Calculated properties

hexagonal Al<sub>3</sub>AgY<sub>3</sub>Ge<sub>2</sub> (P-62m)
functional: DFT (r2SCAN)
ΔH<sub>f</sub>: -0.7 eV per atom

tetragonal AuNi (P4/nmm), external pressure of 4 GPa
functional: PET-OMat-S (machine-learned potential)
mean atomic volume: 14 A^3/atom

TaCu3 (Fm-3m)
functional: LDA (VWN)
density of electronic states g(E) within roughly 0.2 eV on either side of the Fermi level: 0.361 states/eV per atom
average v<sub>F</sub>: 4.573 10⁵ m/s

orthorhombic SnTiSe<sub>4</sub> (P222<sub>1</sub>), keeping the TiSnS<sub>4</sub> lattice
functional: hybrid DFT (HSE06)
calculated lowest direct bandgap: 1.868 eV

TePCl (P3m1)
functional: rVV10
maximum zone-centre vibrational frequency of the computational cell: 325.1 1/cm

rhombohedral AlInPAs (R3m)
functional: DFT (PBEsol)
bulk modulus K: 69 GPa

monoclinic AlIn<sub>3</sub>N<sub>2</sub>P<sub>2</sub> (Cm)
functional: PET-OMAD-S (machine-learned potential)
mean atomic volume: 19 A^3/atom

rhombohedral GaIn<sub>3</sub>As<sub>3</sub>Sb (R3m)
functional: DFT (PBEsol)
lowest zone-centre optic mode frequency (negative when imaginary): 33.00 1/cm

tetragonal W<sub>3</sub>Ta<sub>3</sub>N<sub>4</sub> (P4mm)
functional: DFT-LDA
density of electronic states g(E) within roughly 0.2 eV on either side of the Fermi level: 0.289 states/eV per atom

rock-salt PbTe (Fm-3m), uniaxial strain ε = +3.6% along [111]
functional: hybrid DFT (HSE06)
calculated lowest direct bandgap: 1.133 eV
strain energy E<sub>s</sub>: 5.929 meV atom⁻¹
uniaxial tensile stress (negative in compression): 1.565 GPa
measured: unstrained PbTe (rocksalt, Fm-3m): smallest direct gap = 0.32 eV (300 K)

rhombohedral Ra<sub>4</sub>As<sub>3</sub>PH<sub>4</sub> (R3m)
functional: PBEsol+SOC
remark: doubtful: it includes the strain energy of another functional's geometry
mixing energy relative to RaAsH and RaPH in the R3m structure: 1.859 meV atom⁻¹

trigonal CSn<sub>3</sub> (P3m1)
functional: DFT-LDA
remark: doubtful: it includes the strain energy of another functional's geometry
ΔH<sub>f</sub>: 0.5 eV per atom